formula & space group & case & theory & mean surface energy [J/m²] & mean tensile surface stress averaged over directions [N/m] \\
\hline
TiWO$_4$ & P2/m & (100) surface plane, terminated by 2 O over O and TiW$_2$ and, on the other side, terminated by O over 2 O and Ti$_2$W & r2SCAN+U & 1.35 & 1.4 \\